DFT results

Crystal; Symmetry; Functional; Remark; Energy of mixing from In3AlN2P2 and Ga3AlN2P2 in the Cm structure [meV/atom]
ordered In0.25Ga1.25Al0.5NP; P1, triclinic; DFT-LDA; doubtful: it includes the strain energy of another functional's geometry; 43.69